DFT (LDA) predicts that two-layer PtSe2 with antiparallel alignment and atomic planes ordered AbC AcB from bottom to top (ε_biaxial = +4%, registry given bottom first, anions in caps) (remark: not checked against measurements) has an interlayer spacing d (between the facing atomic planes) of 2.539 Å, a potential step ΔV (upper minus lower vacuum) of 95.5 mV, a wavenumber of the rigid-layer shear mode of 19.8 cm-1, a layer-breathing mode (LBM) frequency for rigid layers of 35.4 cm-1 and an interlayer electrostatic potential difference (top minus bottom, averaged over each layer's atoms) of 80.0 mV.